Ba2Pb in Pnma | HSE06 + SOC | undoped carriers of each sign (300 K) 4.3e+16 per cm³ | undoped carriers of each sign (600 K) 2.4e+18 per cm³ | undoped carriers of each sign (900 K) 1.4e+19 per cm³
RhSi in P21/c | HSE06 + SOC | undoped carriers of each sign (300 K) 1.7e+20 per cm³ | undoped carriers of each sign (600 K) 1.9e+20 per cm³ | undoped carriers of each sign (900 K) 2.4e+20 per cm³